Computed values

- the reaction AlHF2* → AlF2* + H* on Al/Rh-terminated RhAl(110): optB88-vdW//rev-vdW-DF2 (remark: this method puts whole depositions too far uphill) energy of reaction with all species adsorbed separately 0.01 eV
- TiN(001)/a-ZrO2/TiN(001) stack with 5.2 excess O nm⁻² and an interstitial H, at interface 1, 2.0 Å away from the last atomic plane of the electrode, 8.6×10¹³ cm⁻²: r2SCAN (remark: one site in one model) electron transfer to the electrode from the defect (QTAIM/Bader), number of electrons 0.35, minimum bond length at the H atom (H–O bond) 0.980 angstrom, Q_Bader(H) 0.59 e
- alpha-quartz SiO2 (P3221), F on O's site next to interstitial H, charge -1, spin 1/2, about C1 symmetry, nucleus: O with 2 Si at 1.60 to 1.66 Å, 1.66 Å from the atom with the most spin: r2SCAN on HSE06 geometries (remark: this charge is never the stable one) eQV_zz/h at the ¹⁷O nucleus -4.52 MHz, Voronoi spin population of the atom 0.088 electrons
- adsorbed HCOOH on bare Ir(111), coverage 0.98 × 10¹⁴ cm⁻², molecular state: r2SCAN+rVV10 (remark: this method missed its lab check) ΔE_ads (negative means binding) -0.89 eV
- theta-alumina, (F_O + V_Al) complex, lowest-energy structure taken separately for each charge: HSE06 (remark: not checked against measurements) lowest eigenvalue of the elastic dipole tensor in charge state -2, with the Fermi level at the VBM (positive for lattice expansion) -20.2 eV, P_2 (principal elastic dipole components ordered P_1 ≤ P_2 ≤ P_3, positive = expansive), q = -2, E_F = E_VBM 2.3 eV, P_max(q = -2, E_F = E_VBM), largest eigenvalue of the elastic dipole tensor (positive = expansion) 9.3 eV
- gas-phase reaction SiH2(NH2Me) → SiH2 + MeNH2: a collision-limit estimate on CCSD(T)//PBE0-D3(BJ) (remark: not checked against measurements) maximum possible log10 k∞ at 200 °C, k∞ in s⁻¹ 3.6, maximum possible log10 k∞ at 300 °C, k∞ in s⁻¹ 6.0, maximum possible log10 k∞ at 400 °C, k∞ in s⁻¹ 7.7
- a 6-atom Ir cluster on Cu(111), unreacted with the surface: RPBE (remark: the same calculation in r2SCAN+rVV10 missed its lab check; a larger cell may hold a lower, longer shape) energy of the heaped or upright form less the flat-lying form 1.26 eV
- LaF3(0001), reaction La* + 3 F* + N2H4(g) → La vacancy + LaF3(N2H4)(g) at a top La atom (originally bonded to 9 F), 1.33 nm² cell: rev-vdW-DF2//r2SCAN+rVV10 (remark: not checked against measurements) energy change of the overall reaction per etched atom 4.31 eV
- titanium nitride (Fm-3m), unsupported (110) film with a thickness of 2.99 nm, made, 20 ML, T = 300 K, I ∥ [1-10], atomic-sphere projection: r2SCAN relative surface-state contribution to the ballistic conductance (states with over 75% weight within 5 Å of the surface) 8 %
- CH3NC(CH3)NCH2 adsorbed on θ-CuAl2(001) with Al termination: RPBE//rev-vdW-DF2 (remark: the same calculation in rev-vdW-DF2 missed its lab check on binding energies) harmonic Gibbs free energy of adsorption at 10 Pa and 200 °C -0.79 eV, harmonic Gibbs free energy of adsorption at 10 Pa and 300 °C -0.48 eV, harmonic Gibbs free energy of adsorption at 10 Pa and 400 °C -0.18 eV
- gallium phosphide, point defect Mg_i: HSE06 distance between Mg and its nearest neighbor P in the +2 charge state 2.41 angstrom, distance between Mg and its nearest neighbor P in the 0 charge state 2.39 angstrom
- reaction Ni(dmap)2* → Ni(CH3N(CH3)CHCH(CH3)O)(dmap)* + H* on Si-terminated NiSi2(111), dmap: 1-dimethylamino-2-propoxide: harmonic transition-state theory on optB88-vdW//rev-vdW-DF2 (remark: the same calculation in rev-vdW-DF2 missed its lab check on barriers) 200 °C forward rate constant, log10(k/s⁻¹) -6.4, 300 °C forward rate constant, log10(k/s⁻¹) -3.0, 400 °C forward rate constant, log10(k/s⁻¹) -0.6, log10 of the reverse rate coefficient in s⁻¹ per surface site at 300 °C, for unit coverages of the reacting species -17.2, log10 of the reaction probability per gas-surface collision at 300 °C -7.4